DFT results

We ran r²SCAN+U on CaLa₂FeO₆ in C2/m, no. 12 and found that its magnetization M is 0.00 μ_B/atom.
We ran r2SCAN on Ti5MoSb2 in I4/mcm and found that its magnetization M is 0.00 μ_B/atom.